Computed values

crystal & symmetry & method & remark & result \\
\hline
Ca2SF2 & P-3m1, no. 164 & r²SCAN & - & energy of formation -3.50 eV per atom \\
Ba2YbPt2 & P-3m1, no. 164 & r²SCAN & the magnetic order is undecided & net moment 0.05 μB per atom \\